Compound	System	Method	Remark	Result
gas-phase electron-impact dissociative ionization e + MoF₃Cl₃ → MoF₂Cl₃⁺ + F + 2e	-	CCSD(T)//ωB97X-D3(BJ)	not checked against measurements; some of this molecule's thresholds have a large triples correction	0 K thermochemical limit for the reaction 12.36 eV
H incorporated interstitially just under the mixed Al–Ni termination of NiAl(110)	1.4 H/nm², most stable site at a depth of 2.15–4.3 Å	rev-vdW-DF2	-	height of H relative to the top atomic plane of the clean surface -3.15 angstrom; d_min(H–Ni) 1.58 angstrom; q_Bader(H) -0.59 e
hydroxylated α-cristobalite SiO₂(101) (single silanols, 4.9 OH/nm²)	Si atom (in a molecule with no bond to the surface; bonded to N and 3 C) of intact adsorbed trimethyl(pyrrolidino)silane, at a coverage of 0.61/nm²	r2SCAN ΔSCF on r2SCAN+rVV10 geometries	its lab check passed, but had no case like this	Si 2p3/2 BE (vs. E_vac of the adsorbate-free surface, one-point calibration to experiment) 106.05 eV; Si 2p3/2 BE shift from the substrate signal -2.60 eV; initial-state Si 2p3/2 chemical shift referenced to the substrate signal -2.10 eV; Si 2p3/2 XPS shift due to final-state effects, measured from the substrate's own peak -0.50 eV
amorphous phase of In-Ga-Zn-O with 2:1:2 cation stoichiometry	Zn atom (bonded to 4 O; 3.68 Å from the defect) at an O vacancy (charge 0; the missing O was bonded to 1 In, 1 Ga and 2 Zn; nearest metals Zn at 1.5 Å, Ga at 1.7 Å, In at 1.9 Å, Zn at 2.6 Å and Zn at 3.6 Å)	r²SCAN	such values missed their lab check; a learned potential made the glass; the sign means little, as η is near 1	⁶⁷Zn quadrupole coupling C_Q (eQV_zz/h) 28.7 MHz; asymmetry parameter η of the electric field gradient tensor 0.99
gaseous NbO	name: niobium monoxide	ωB97M-V//ωB97X-D3(BJ)	the doublet is spin-contaminated, so the true gap may differ much	doublet-state electronic energy with respect to the quartet state 0.44 eV
amorphous ternary oxide containing indium and gallium in a mole ratio of 1 to 1	O atom (of a hydroxyl; neighbours Ga at 1.96 Å (which has 5 O), In at 2.09 Å (6 O); H at 1.008 Å; 1.01 Å from the defect) at interstitial H (charge +1; as a hydroxyl; nearest metals Ga at 2.5 Å, Ga at 2.7 Å, In at 2.7 Å, In at 2.7 Å and Ga at 2.8 Å), broadening = 1 eV, energy calibrated to expt. ZnO peak	r2SCAN with half a core hole	not checked against measurements; a learned potential made the glass	cross section at the 1st of 2 maxima in the O K-edge NEXAFS spectrum 0.93 Mb; O K-edge XAS intensity at the top of peak 2 of 2 (as a cross section) 1.34 Mb
the hcp Ru(0001) / 11 atomic planes of Ta-terminated WC-type TaN(0001) / hcp Ru(0001) junction	listed from the bottom up, matched at 16:13:16 surface cells, strained by up to 1.4%, each crystal's close-packed rows turned from the last one's by 14° then 14°	r²SCAN	this method missed its lab check; an idealized interface; it has moments that may be an artifact	W_adh (TaN/upper Ru) 5.56 J m⁻²
monoclinic HfO2(010) between W(110) electrodes with 5.6 more O per nm²	O atom (bonded to 1 Hf at 2.01 Å and 2 W at 2.02 to 2.09 Å; 2.6 Å from the defect's centre; 1.6 Å into the monoclinic HfO2(010) from the electrode's outer plane) at interstitial N (1.7 Å into the monoclinic HfO2(010) from the electrode's outer plane) in a stack	r2SCAN ΔSCF	atoms' shifts narrowly missed their lab check; one small model of the interface; atoms move off their sites; the oxide's binding energies are probably too high	binding energy of the oxygen 1s core level from the Fermi energy, calibrated using one experimental line 530.21 eV
amorphous ternary oxide containing gallium and zinc in a mole ratio of 5 to 1	Ga atom (neighbours O at 1.84, 1.85, 1.85 and 1.96 Å; nearest metal Ga at 3.04 Å; 4.51 Å from the defect) at an O vacancy (charge +1; the missing O was bonded to 3 Ga; nearest metals Ga at 1.6 Å, Ga at 2.0 Å, Ga at 2.1 Å, Zn at 3.1 Å and Ga at 3.1 Å)	LAK on r2SCAN geometries	a learned potential made the glass; this form is never the stable one in HSE06	s-like net spin within the atom's PAW radius 0.005 electrons; p-projected spin density integrated over the atomic PAW sphere 0.003 electrons; d-orbital spin population in the atom's PAW sphere 0.001 electrons
SiGe:Sb (F-43m, N_Sb = 3.7×10²⁰ cm⁻³, 1.56% of Si sites)	neutral dopants arranged periodically in an ordered alloy, fixed undoped r2SCAN cell, without spin-orbit interaction	LAK on r2SCAN geometries	not checked against measurements	ratio of free-electron concentration to dopant concentration 1
tetragonal (P42/nmc) Hf0.5Zr0.5O2 with Bi on 12.5% of the cation sites and compensating vacancies on 3.12% of the O sites	stress-free, one quasi-random Hf14Zr14Bi4O62 cell	GGA-PBEsol	the same calculation in r2SCAN+rVV10 missed its lab check; the tetragonal cell is distorted, and is tetragonal only on average	ΔE vs. Pca2_1 -12.2 meV per formula unit
Ge(001)-(2×1)-H surface	neutral As atom on Ge's site, lateral cell area of 1.28 nm²	RPBE//r2SCAN+rVV10	r2SCAN+rVV10 missed its lab check	layer-9-to-top-layer segregation energy, negative values favour segregation 0.08 eV; layer-9-to-layer-2 segregation energy, negative values favour segregation -0.15 eV; layer-9-to-layer-3 segregation energy, inter-row position, negative values favour segregation 0.01 eV; E_seg(9→3), site below a dimer row, negative = favourable -0.15 eV; ΔE_seg (L9 → L4, trough site between dimer rows), <0 favourable -0.03 eV; layer-9-to-layer-4 segregation energy, beneath-dimer-row position, negative values favour segregation -0.08 eV
gaseous SiF(OMe)	name: fluoro(methoxo)silicon	CCSD(T)//ωB97X-D3(BJ)	not checked against measurements; the ion is at best metastable	adiabatic electron affinity (EA_a) -0.06 eV; VDE of the anion 0.31 eV
gas-phase reaction GeCl3 → GeCl2 + Cl	-	ωB97M(2)//PBE0-D3(BJ)	-	bond dissociation enthalpy at 298 K 184.7 kJ/mol
gaseous InMe(OH)	name: hydroxo(methyl)indium	B2GP-PLYP-D3(BJ)//ωB97X-D3(BJ)	not checked against measurements	vertical IP 7.57 eV; IE_ad 6.65 eV; vertical electron affinity EA_v 1.28 eV; adiabatic electron affinity (EA_a) 1.64 eV; VDE of the anion 1.97 eV
vacant O site in low-density amorphous InGaZnO₄ (mass density 5.53 g/cm³)	sample average	r²SCAN	a learned potential made the glass; not checked against measurements; the RPA puts such levels lower in energy	CTL (+2/0) depth from the CBM, most stable site at each charge -0.21 eV